(1 0 0) AuAg2SiSe4 surface (space group I-42m), 5.8 Å film; PET-MAD-S 1.6 (machine-learned potential); specific surface energy 0.30 J/m^2
Mg-Ti-Sn compound Mg2TiSn (space group P4/mmm), In atom occupying a Mg lattice site (InMg), 1 in 16; HSE12; electronic density of states near the Fermi level (within about 0.4 eV) 0.370 states/eV per atom
(10-10) CsK2At3 surface (space group P-3m1), 18.1 Å film; HISS; theoretical bandgap energy 3.31 eV
YbCeSe3 (ytterbium cerium selenide) (space group Cmcm), (1 0 0) face, 6.0 Å film; HSE06; IP 5.20 eV
CrMo2C2 (chromium molybdenum carbide) (space group C2/m); r2SCAN; electronic density of states near the Fermi level (within about 0.4 eV) 0.522 states/eV per atom; spin polarisation near the Fermi level -0.08 %; GH 122.2 GPa; polycrystalline Young's modulus (Hill) 316.5 GPa; maximum spin magnetic moment on a single atom 2.122 μB; νH 0.295
Y2VO5 (yttrium vanadium oxide) (space group C2/c), P atom occupying a vanadium lattice site (P_V), 1 in 4; HSE06; theoretical energy gap between occupied and unoccupied states 0.672 eV; total spin moment ms of the cell 4 μB; maximum spin magnetic moment on a single atom 1.749 μB
In2Ga2P3As (space group P1), Al atom occupying a Ga lattice site (AlGa) (site 3 of 4), 1 in 8; HISS; theoretical widest band gap in the vicinity of the Fermi level 1.651 eV; theoretical energy gap between occupied and unoccupied states 1.651 eV
CdIn2Se4 (cadmium indium selenide) (space group I-42m); HSE06; theoretical widest band gap in the vicinity of the Fermi level 1.739 eV; theoretical energy gap between occupied and unoccupied states 1.739 eV [experiment: CdIn2Se4 (phase not stated): band gap 1.55 eV (298 K)]
Ca2MnNi3As4 (calcium manganese nickel arsenide) (space group C222), La atom occupying a Ca lattice site (LaCa), 1 in 6; r2SCAN; electronic density of states near the Fermi level (within about 0.4 eV) 0.394 states/eV per atom; spin polarisation near the Fermi level 9.91 %; total spin moment ms of the cell 11.7 μB; maximum spin magnetic moment on a single atom 3.885 μB
La-Pt-Sn compound LaPtSn (space group P31m), Sb atom occupying a Sn lattice site (SbSn), 1 in 9; HSE06; substitutional energy 0.20 eV
BaPtBi3 (space group Pmn21), (010) surface, 19.6 Å film; vdW-DF-C09; theoretical bandgap energy 0.00 eV
Eu-Ni-Cu-Al compound Eu2NiCuAl4 (space group Pm); PBEsol; unit cell dimension a 4.056 Å; lattice parameter b 6.998 Å; c 5.705 Å; D_calc 5.859 g cm⁻³; mean nearest-neighbour (NN) spacing 2.567 Å; mean separation ⟨d⟩ between nickel and its 6 closest neighbors 2.469 Å